Calculated properties

[TaCl(OH)4(H2O)](aq), octahedral structure, 2S + 1 = 1
functional: B3LYP-D4/C-PCM with 12 explicit outer waters
mean bond length ⟨Ta–Cl⟩: 2.537 Å
average Ta–O(hydroxide) bond length: 1.937 Å
d_avg(Ta–OH₂): 2.220 Å
number of H-bonds donated by the solute to the outer waters: 6
number of HOH···solute hydrogen bonds from the outer waters: 4